First-principles data

r²SCAN+rVV10 predicts that C₂H₈N₁₀O₄ (P2₁/c, No. 14) has a principal component of the electric field gradient at the carbon site of 1.33 ×10²¹ V/m² and an EFG asymmetry parameter η at the C site of 0.66.
r²SCAN+U predicts that β-Cu₂P₂O₇ has a principal component of the electric field gradient at the copper site of -18.5 ×10²¹ V/m², an EFG asymmetry parameter η at the Cu site of 0.03, a size of the Cu NMR quadrupolar coupling CQ of 98.3 MHz, a highest zero-field quadrupole resonance frequency of the Cu nuclei of 49.1 MHz, a principal component of the electric field gradient at the phosphorus site of 6.40 ×10²¹ V/m² and an EFG asymmetry parameter η at the P site of 0.28.
r2SCAN gives HfZrTiNiPd₃As₄ (Pm, No. 6) a principal component of the electric field gradient at the nickel site of 3.83 ×10²¹ V/m², an EFG asymmetry parameter η at the Ni site of 0.13, a size of the Ni NMR quadrupolar coupling CQ of 15.0 MHz and a highest zero-field quadrupole resonance frequency of the Ni nuclei of 7.51 MHz.
r2SCAN gives Ca₂La₂MgTi₃O₁₂ (P1, No. 1) a principal component of the electric field gradient at the magnesium site of -0.30 ×10²¹ V/m², an EFG asymmetry parameter η at the Mg site of 0.93, a size of the Mg NMR quadrupolar coupling CQ of 1.46 MHz and a highest zero-field quadrupole resonance frequency of the Mg nuclei of 0.391 MHz.
r2SCAN predicts that V₆W₅Al (Immm, No. 71) has a principal component of the electric field gradient at the aluminum site of 0.29 ×10²¹ V/m², an EFG asymmetry parameter η at the Al site of 0.10, a size of the Al NMR quadrupolar coupling CQ of 1.03 MHz and a highest zero-field quadrupole resonance frequency of the Al nuclei of 0.309 MHz.
r2SCAN gives Ta₃IrN (Cmcm, No. 63) a principal component of the electric field gradient at the nitrogen site of 0.64 ×10²¹ V/m², an EFG asymmetry parameter η at the N site of 0.34, a size of the N NMR quadrupolar coupling CQ of 0.318 MHz and a highest zero-field quadrupole resonance frequency of the N nuclei of 0.265 MHz.
r2SCAN gives MgAu5Sb (P4/mmm) a principal component of the electric field gradient at the magnesium site of -0.11 ×10²¹ V/m², an EFG asymmetry parameter η at the Mg site of 0.00, a size of the Mg NMR quadrupolar coupling CQ of 0.505 MHz, a highest zero-field quadrupole resonance frequency of the Mg nuclei of 0.152 MHz, a principal component of the electric field gradient at the antimony site of 8.65 ×10²¹ V/m² and an EFG asymmetry parameter η at the Sb site of 0.00.
r2SCAN predicts that Tl₂RhF₅ (C2/c, No. 15) has a principal component of the electric field gradient at the thallium site of 5.81 ×10²¹ V/m², an EFG asymmetry parameter η at the Tl site of 0.60, a principal component of the electric field gradient at the rhodium site of 9.00 ×10²¹ V/m² and an EFG asymmetry parameter η at the Rh site of 0.31.
r2SCAN gives Pt₃Ge (Cmcm, No. 63) a principal component of the electric field gradient at the germanium site of -10.1 ×10²¹ V/m², an EFG asymmetry parameter η at the Ge site of 0.19, a size of the Ge NMR quadrupolar coupling CQ of 48.1 MHz and a highest zero-field quadrupole resonance frequency of the Ge nuclei of 7.99 MHz.
r2SCAN predicts that Ca3Ni2Si4 (C2/m) has a principal component of the electric field gradient at the nickel site of 0.77 ×10²¹ V/m², an EFG asymmetry parameter η at the Ni site of 0.14, a size of the Ni NMR quadrupolar coupling CQ of 3.02 MHz and a highest zero-field quadrupole resonance frequency of the Ni nuclei of 1.51 MHz.
r2SCAN predicts that Y₂ZrCo₉ (R3̄m, No. 166) has a principal component of the electric field gradient at the yttrium site of -1.43 ×10²¹ V/m², an EFG asymmetry parameter η at the Y site of 0.00, a principal component of the electric field gradient at the zirconium site of 8.38 ×10²¹ V/m², an EFG asymmetry parameter η at the Zr site of 0.00, a size of the Zr NMR quadrupolar coupling CQ of 35.6 MHz and a highest zero-field quadrupole resonance frequency of the Zr nuclei of 10.7 MHz.
r2SCAN gives PtCuZn (P3m1, No. 156) a principal component of the electric field gradient at the copper site of 1.11 ×10²¹ V/m², an EFG asymmetry parameter η at the Cu site of 0.00, a size of the Cu NMR quadrupolar coupling CQ of 5.90 MHz, a highest zero-field quadrupole resonance frequency of the Cu nuclei of 2.95 MHz, a principal component of the electric field gradient at the zinc site of 5.57 ×10²¹ V/m² and an EFG asymmetry parameter η at the Zn site of 0.00.
r2SCAN gives LaNiGa2 (Cmmm) a principal component of the electric field gradient at the lanthanum site of 4.22 ×10²¹ V/m², an EFG asymmetry parameter η at the La site of 0.16, a size of the La NMR quadrupolar coupling CQ of 21.0 MHz, a highest zero-field quadrupole resonance frequency of the La nuclei of 4.50 MHz, a principal component of the electric field gradient at the nickel site of -3.35 ×10²¹ V/m² and an EFG asymmetry parameter η at the Ni site of 0.19.
r²SCAN+rVV10 gives Mg₂P₂Se₆ (R3̄, No. 148) a principal component of the electric field gradient at the magnesium site of -0.21 ×10²¹ V/m², an EFG asymmetry parameter η at the Mg site of 0.00, a size of the Mg NMR quadrupolar coupling CQ of 1.01 MHz, a highest zero-field quadrupole resonance frequency of the Mg nuclei of 0.303 MHz, a principal component of the electric field gradient at the phosphorus site of -0.122 ×10²¹ V/m² and an EFG asymmetry parameter η at the P site of 0.00.
r2SCAN gives Zr3Ti (Cmcm) a principal component of the electric field gradient at the titanium site of 0.99 ×10²¹ V/m², an EFG asymmetry parameter η at the Ti site of 0.19, a size of the Ti NMR quadrupolar coupling CQ of 5.90 MHz and a highest zero-field quadrupole resonance frequency of the Ti nuclei of 1.26 MHz.
r2SCAN gives Ba(SCN)₂ (C2/c, No. 15) a principal component of the electric field gradient at the barium site of 7.88 ×10²¹ V/m², an EFG asymmetry parameter η at the Ba site of 0.92, a size of the Ba NMR quadrupolar coupling CQ of 45.0 MHz, a highest zero-field quadrupole resonance frequency of the Ba nuclei of 25.4 MHz, a principal component of the electric field gradient at the carbon site of -3.56 ×10²¹ V/m² and an EFG asymmetry parameter η at the C site of 0.13.
r²SCAN+U predicts that Ba₄Y₂Cu₅FeO₁₄ (Cmmm, No. 65) has a principal component of the electric field gradient at the barium site of 8.93 ×10²¹ V/m², an EFG asymmetry parameter η at the Ba site of 0.94, a size of the Ba NMR quadrupolar coupling CQ of 50.9 MHz, a highest zero-field quadrupole resonance frequency of the Ba nuclei of 29.0 MHz, a principal component of the electric field gradient at the yttrium site of -1.87 ×10²¹ V/m² and an EFG asymmetry parameter η at the Y site of 0.69.
r2SCAN gives CrAgAl₂ (P4/mmm, No. 123) a principal component of the electric field gradient at the aluminum site of 0.73 ×10²¹ V/m², an EFG asymmetry parameter η at the Al site of 0.00, a size of the Al NMR quadrupolar coupling CQ of 2.60 MHz and a highest zero-field quadrupole resonance frequency of the Al nuclei of 0.780 MHz.
r2SCAN gives CaPt₄Si₂ (P4₂/mnm, No. 136) a principal component of the electric field gradient at the calcium site of 2.19 ×10²¹ V/m², an EFG asymmetry parameter η at the Ca site of 0.43, a size of the Ca NMR quadrupolar coupling CQ of 2.16 MHz, a highest zero-field quadrupole resonance frequency of the Ca nuclei of 0.454 MHz, a principal component of the electric field gradient at the silicon site of 2.14 ×10²¹ V/m² and an EFG asymmetry parameter η at the Si site of 0.41.
r2SCAN gives Gd₂Bi₂O₇ (Fd3̄m, No. 227) a principal component of the electric field gradient at the gadolinium site of -12.2 ×10²¹ V/m², an EFG asymmetry parameter η at the Gd site of 0.00, a size of the Gd NMR quadrupolar coupling CQ of 376 MHz, a highest zero-field quadrupole resonance frequency of the Gd nuclei of 188 MHz, a principal component of the electric field gradient at the bismuth site of 22.8 ×10²¹ V/m² and an EFG asymmetry parameter η at the Bi site of 0.00.
r2SCAN predicts that Ba2Mg4GaGe3 (P-4m2) has a principal component of the electric field gradient at the barium site of 3.99 ×10²¹ V/m², an EFG asymmetry parameter η at the Ba site of 0.50, a size of the Ba NMR quadrupolar coupling CQ of 22.8 MHz, a highest zero-field quadrupole resonance frequency of the Ba nuclei of 11.9 MHz, a principal component of the electric field gradient at the gallium site of -12.7 ×10²¹ V/m² and an EFG asymmetry parameter η at the Ga site of 0.00.
r²SCAN+rVV10 gives C₁₁H₁₇NO₃S (P1̄, No. 2) a principal component of the electric field gradient at the nitrogen site of -10.1 ×10²¹ V/m², an EFG asymmetry parameter η at the N site of 0.40, a size of the N NMR quadrupolar coupling CQ of 4.97 MHz, a highest zero-field quadrupole resonance frequency of the N nuclei of 4.22 MHz, a principal component of the electric field gradient at the sulfur site of 2.45 ×10²¹ V/m² and an EFG asymmetry parameter η at the S site of 0.57.
r2SCAN predicts that CsC₂AsH₆Se₂ (C2/c, No. 15) has a principal component of the electric field gradient at the arsenic site of 4.72 ×10²¹ V/m², an EFG asymmetry parameter η at the As site of 0.66, a size of the As NMR quadrupolar coupling CQ of 35.5 MHz, a highest zero-field quadrupole resonance frequency of the As nuclei of 19.0 MHz, a principal component of the electric field gradient at the selenium site of 54.0 ×10²¹ V/m² and an EFG asymmetry parameter η at the Se site of 0.03.
r2SCAN predicts that LuRuO₄ (P2₁/c, No. 14) has a principal component of the electric field gradient at the lutetium site of 15.3 ×10²¹ V/m², an EFG asymmetry parameter η at the Lu site of 0.67, a size of the Lu NMR quadrupolar coupling CQ of 1295 MHz, a highest zero-field quadrupole resonance frequency of the Lu nuclei of 264 MHz, a principal component of the electric field gradient at the ruthenium site of 2.68 ×10²¹ V/m² and an EFG asymmetry parameter η at the Ru site of 0.53.
r²SCAN+U predicts that CoPdP₂O₇ (C2, No. 5) has a principal component of the electric field gradient at the cobalt site of 9.00 ×10²¹ V/m², an EFG asymmetry parameter η at the Co site of 0.25, a size of the Co NMR quadrupolar coupling CQ of 91.4 MHz, a highest zero-field quadrupole resonance frequency of the Co nuclei of 19.5 MHz, a principal component of the electric field gradient at the phosphorus site of 5.40 ×10²¹ V/m² and an EFG asymmetry parameter η at the P site of 0.48.
r2SCAN gives BaCoIrGe₂ (I4̄m2, No. 119) a principal component of the electric field gradient at the barium site of -12.1 ×10²¹ V/m², an EFG asymmetry parameter η at the Ba site of 0.02, a size of the Ba NMR quadrupolar coupling CQ of 68.9 MHz, a highest zero-field quadrupole resonance frequency of the Ba nuclei of 34.5 MHz, a principal component of the electric field gradient at the cobalt site of -3.23 ×10²¹ V/m² and an EFG asymmetry parameter η at the Co site of 0.04.
r2SCAN predicts that V4C2As (Pnma) has a principal component of the electric field gradient at the arsenic site of -4.73 ×10²¹ V/m², an EFG asymmetry parameter η at the As site of 0.74, a size of the As NMR quadrupolar coupling CQ of 35.6 MHz and a highest zero-field quadrupole resonance frequency of the As nuclei of 19.3 MHz.
r²SCAN+U gives Cs₂WOF₅ (I4mm, No. 107) a principal component of the electric field gradient at the cesium site of 0.85 ×10²¹ V/m², an EFG asymmetry parameter η at the Cs site of 0.08, a size of the Cs NMR quadrupolar coupling CQ of 0.071 MHz, a highest zero-field quadrupole resonance frequency of the Cs nuclei of 0.015 MHz, a principal component of the electric field gradient at the tungsten site of -9.89 ×10²¹ V/m² and an EFG asymmetry parameter η at the W site of 0.00.
r2SCAN gives Lu₂OsPd (P4/mmm, No. 123) a principal component of the electric field gradient at the lutetium site of 5.32 ×10²¹ V/m², an EFG asymmetry parameter η at the Lu site of 0.00, a size of the Lu NMR quadrupolar coupling CQ of 449 MHz, a highest zero-field quadrupole resonance frequency of the Lu nuclei of 96.1 MHz, a principal component of the electric field gradient at the palladium site of -6.66 ×10²¹ V/m² and an EFG asymmetry parameter η at the Pd site of 0.00.
r²SCAN+rVV10 gives KSrScCl₆ (P3̄1c, No. 163) a principal component of the electric field gradient at the potassium site of 0.34 ×10²¹ V/m², an EFG asymmetry parameter η at the K site of 0.00, a size of the K NMR quadrupolar coupling CQ of 0.494 MHz, a highest zero-field quadrupole resonance frequency of the K nuclei of 0.247 MHz, a principal component of the electric field gradient at the strontium site of 3.34 ×10²¹ V/m² and an EFG asymmetry parameter η at the Sr site of 0.00.
r2SCAN predicts that Ca₂Pt₄AlGe₃ (P4̄m2, No. 115) has a principal component of the electric field gradient at the calcium site of 1.15 ×10²¹ V/m², an EFG asymmetry parameter η at the Ca site of 0.56, a size of the Ca NMR quadrupolar coupling CQ of 1.14 MHz, a highest zero-field quadrupole resonance frequency of the Ca nuclei of 0.235 MHz, a principal component of the electric field gradient at the aluminum site of -1.43 ×10²¹ V/m² and an EFG asymmetry parameter η at the Al site of 0.00.
r2SCAN gives Sr2NiIr3Si4 (P-4m2) a principal component of the electric field gradient at the strontium site of 3.07 ×10²¹ V/m², an EFG asymmetry parameter η at the Sr site of 0.37, a size of the Sr NMR quadrupolar coupling CQ of 22.7 MHz, a highest zero-field quadrupole resonance frequency of the Sr nuclei of 3.73 MHz, a principal component of the electric field gradient at the nickel site of -1.17 ×10²¹ V/m² and an EFG asymmetry parameter η at the Ni site of 0.00.